Computed values

Zr2RhZn (P4/mmm)
functional: r²SCAN
Zr–Rh nearest-neighbor distance: 2.84 Å
Zr–Zn nearest-neighbor distance: 2.88 Å

RbTl2ZnBr5 (I4/mcm)
functional: r²SCAN+rVV10
Zn–Br nearest-neighbor distance: 2.40 Å
Tl–Br nearest-neighbor distance: 3.29 Å
Rb–Br nearest-neighbor distance: 3.60 Å